TiNi6In [P4/mmm] | LDA | mean density of states in a window of roughly ±0.2 eV centred on EF: 0.777 states/eV per atom
Cu2La4O [I4/mmm, #139] | HSE12s | mean density of states in a window of roughly ±0.2 eV centred on EF: 0.703 states/eV per atom
InCoPt2 [P4/mmm, #123] | r²SCAN | mean density of states in a window of roughly ±0.2 eV centred on EF: 0.555 states/eV per atom | average Fermi velocity: 3.458 10⁵ m/s | DOS spin polarization near EF: -54.36 % | highest spin magnetic moment among all atomic sites: 2.118 Bohr magnetons
ZrPt2S4Te2 [P3m1, #156] | optB88-vdW | mean density of states in a window of roughly ±0.2 eV centred on EF: 0.222 states/eV per atom
ZrHfCSi [Pmn2_1, #31] | HSE | mean density of states in a window of roughly ±0.2 eV centred on EF: 0.352 states/eV per atom
W2Ta2CN3 [Pmm2, #25] | OFR2 | mean density of states in a window of roughly ±0.2 eV centred on EF: 0.316 states/eV per atom
Mo2NbRu2Cu [P4mm] | GGA-PBEsol | mean density of states in a window of roughly ±0.2 eV centred on EF: 1.010 states/eV per atom | VRH shear modulus G: 92.84 GPa | Young's modulus E in the Hill approximation: 247.5 GPa | C11: 416.9 GPa | C12: 118.4 GPa | C13: 205.8 GPa
ZnAu [P-6m2, #187] | WC | mean density of states in a window of roughly ±0.2 eV centred on EF: 0.383 states/eV per atom
AlInAgMg [Cm, #8], fixed MgAgInGa cell | OFR2 | mean density of states in a window of roughly ±0.2 eV centred on EF: 0.267 states/eV per atom | average Fermi velocity: 10.02 10⁵ m/s
Nb2WZrN4 [P3m1, #156] | TPSS | mean density of states in a window of roughly ±0.2 eV centred on EF: 0.410 states/eV per atom
CdPd [Pnma, #62] | HSE | mean density of states in a window of roughly ±0.2 eV centred on EF: 0.314 states/eV per atom
ordered Al0.5In0.5Pt [Pmm2, #25] | WC | mean density of states in a window of roughly ±0.2 eV centred on EF: 0.327 states/eV per atom | average Fermi velocity: 8.178 10⁵ m/s
Cd2Ag3 [Immm], -1.5% uniaxial strain along [001] | r²SCAN | mean density of states in a window of roughly ±0.2 eV centred on EF: 0.263 states/eV per atom | strain energy Es: 1.141 meV/atom | axial stress under uniaxial loading (tensile positive): -1.157 GPa
AlMoNbTi [P4mm, #99] | WC | mean density of states in a window of roughly ±0.2 eV centred on EF: 0.501 states/eV per atom | average Fermi velocity: 2.941 10⁵ m/s
Y2Ge [R-3m, #166] | LAK | mean density of states in a window of roughly ±0.2 eV centred on EF: 0.659 states/eV per atom | average Fermi velocity: 3.066 10⁵ m/s
ordered Ta0.5Nb0.5Co3 [Fm-3m, #225], (110) plane strained biaxially by +3% | AM05 | mean density of states in a window of roughly ±0.2 eV centred on EF: 1.146 states/eV per atom
Bi2NbHf3P2 [P3m1, #156], fixed Hf3ZrBi2P2 cell | HSE | mean density of states in a window of roughly ±0.2 eV centred on EF: 0.292 states/eV per atom
ordered Ge0.5Sn2.5C [Pmm2, #25] | HSE | mean density of states in a window of roughly ±0.2 eV centred on EF: 0.202 states/eV per atom
Ta5Sc [P-62m, #189] | TM | mean density of states in a window of roughly ±0.2 eV centred on EF: 1.208 states/eV per atom
YMn2Ga2C [P4/mmm] | PBEsol+SOC | mean density of states in a window of roughly ±0.2 eV centred on EF: 0.633 states/eV per atom | highest spin magnetic moment among all atomic sites: 1.183 Bohr magnetons | maximum on-site orbital magnetic moment (absolute value): 0.013 Bohr magnetons
AuIr5 [P4/mmm, #123] | optB88-vdW | mean density of states in a window of roughly ±0.2 eV centred on EF: 1.013 states/eV per atom
Re3Se4Te2 [P-3m1, #164] | rev-vdW-DF2 | mean density of states in a window of roughly ±0.2 eV centred on EF: 0.761 states/eV per atom
NbHf3N4 [Pmm2, #25] | GAM | mean density of states in a window of roughly ±0.2 eV centred on EF: 0.618 states/eV per atom
CuRh2Ta [P4/mmm, #123] | r²SCAN | mean density of states in a window of roughly ±0.2 eV centred on EF: 0.154 states/eV per atom | average Fermi velocity: 5.808 10⁵ m/s | direction-averaged ωp: 3.339 eV | ab-plane unscreened plasma frequency: 3.469 eV | intraband plasma energy for polarisation parallel to the c axis: 3.061 eV | direction-averaged ρλ: 31.06 10⁻¹⁶ Ω m²
V2C [R-3m, #166], fixed Mo2C cell | GGA-PBEsol | mean density of states in a window of roughly ±0.2 eV centred on EF: 0.984 states/eV per atom | average Fermi velocity: 1.992 10⁵ m/s | direction-averaged ωp: 2.648 eV | ab-plane unscreened plasma frequency: 2.437 eV | intraband plasma energy for polarisation parallel to the c axis: 3.026 eV | direction-averaged ρλ: 14.49 10⁻¹⁶ Ω m²
YC [R-3m] | rev-vdW-DF2 | mean density of states in a window of roughly ±0.2 eV centred on EF: 0.520 states/eV per atom | average Fermi velocity: 3.275 10⁵ m/s
ScTiCo4 [F-43m] | GGA-PBEsol | mean density of states in a window of roughly ±0.2 eV centred on EF: 1.099 states/eV per atom | VRH shear modulus G: 97.01 GPa | Young's modulus E in the Hill approximation: 251.2 GPa | C11: 301.4 GPa | C12: 155.6 GPa | C44: 117.4 GPa
HfAgSi [P-6m2] | rev-vdW-DF2 | mean density of states in a window of roughly ±0.2 eV centred on EF: 0.552 states/eV per atom | average Fermi velocity: 2.799 10⁵ m/s
ordered ZrSe1.5Te0.5 [P3m1, #156], fixed Pt2Se3Te cell | rVV10 | mean density of states in a window of roughly ±0.2 eV centred on EF: 0.235 states/eV per atom
Mg3PtZn3Ge2 [P-62m] | LDA | mean density of states in a window of roughly ±0.2 eV centred on EF: 0.277 states/eV per atom
Sn2Si2CGe3 [Amm2, #38], external pressure of 8 GPa | LDA | mean density of states in a window of roughly ±0.2 eV centred on EF: 0.141 states/eV per atom
SnMg2 [P6_3/mmc, #194], fixed Mg2Ga cell | LDA (remark: doubtful) | mean density of states in a window of roughly ±0.2 eV centred on EF: 0.342 states/eV per atom